[r²SCAN] Pt4Cu3 [R3]: colour CIELAB (L*) = 86, colour CIELAB (a*) = 1, colour CIELAB (b*) = 4, colour CIELAB (C*) = 4
[r²SCAN+rVV10] In2ThBr6 [C2/c]: electrons per atom (filled shells, Br 4p) = 5.3, band centre from the valence band top (filled shells, Br 4p) = -2.08 eV
[r²SCAN] CaIn6Sn2 [P-3m1]: resistivity times mean free path along worst axis = 30.7 ×10⁻¹⁶ Ω m²
[r²SCAN] Y2ZrCu [P4/mmm]: permittivity at 633 nm (ε1) = -5.4, permittivity at 633 nm (ε2) = 19
[HSE06] AuSCl5 [P21/c]: calculated band gap = 2.90 eV
[r²SCAN] Y2FeCo2 [Immm]: log moment slope with log volume = 0.94, hydrostatic bulk modulus = 92.4 GPa
[r²SCAN] Fe2MnGa [F-43m]: electrons per atom (filled shells, Fe 3d) = 6.8, band centre from the Fermi level (filled shells, Fe 3d) = -2.28 eV, electrons per atom (filled shells, Mn 3d) = 5.8, band centre from the Fermi level (filled shells, Mn 3d) = -2.48 eV, electrons per atom (filled shells, Ga 4s) = 1.3, band centre from the Fermi level (filled shells, Ga 4s) = -7.64 eV
[r²SCAN+SOC] Na3AlH6 [Fm-3m]: valence spin splitting = 0.00 meV, valence spin splitting coefficient α = 0.00 eV Å, conduction spin splitting = 0.00 meV, conduction spin splitting coefficient α = 0.00 eV Å
[r²SCAN] K5HF4 [R-3m]: electron density of states mass = 0.56 m_e, effective density of conduction states at 300 K = 1e+19 per cm³, distance to the next conduction band = 0.56 eV, hole mass = 4.5 m_e, hole density of states mass = 6.7 m_e, effective density of valence states at 300 K = 4.3e+20 per cm³
[r²SCAN] Pd2SnSb [Pbcm]: reflectance (450 nm) = 55 %, reflectance (550 nm) = 67 %, reflectance (633 nm) = 67 %, reflectance (650 nm) = 68 %
[r²SCAN] Hf2Co3Si [P63/mmc]: field gradient Vzz (Hf) = 5.65 ×10²¹ V/m², field gradient's asymmetry (Hf) = 0.00, quadrupole coupling size (Hf) = 460 MHz, highest NQR line (Hf) = 98.6 MHz, field gradient Vzz (Co) = -1.47 ×10²¹ V/m², field gradient's asymmetry (Co) = 0.88
[r²SCAN+rVV10] KErTe2 [R-3m]: electron density of states mass = 1.4 m_e, effective density of conduction states at 300 K = 4e+19 per cm³, distance to the next conduction band = 1.91 eV, hole mass = 0.50 m_e, hole density of states mass = 1.0 m_e, effective density of valence states at 300 K = 2.5e+19 per cm³
[r²SCAN] ZrCu2Zn3 [P6/mmm]: energy of formation = -0.24 eV/atom
[r²SCAN] YAu6Sn [C2/m]: elastic constant (C11) = 166 GPa, elastic constant (C12) = 102 GPa, elastic constant (C13) = 99.8 GPa, elastic constant (C22) = 110 GPa, elastic constant (C23) = 98.5 GPa, elastic constant (C33) = 146 GPa
[r²SCAN] MgIn4 [P4/mmm] (remark: metallic, and in good metals electrons carry most of the heat): bulk over shear modulus = 5.11, longitudinal sound speed = 2.93 km/s, transverse sound speed = 1.15 km/s, mean sound speed = 1.31 km/s, Debye temperature = 134 K, minimum lattice thermal conductivity = 0.34 W/(m K)
[r²SCAN+rVV10] ordered Rb0.5K1.5AgSb [Pm]: mean electron mass = 0.41 m_e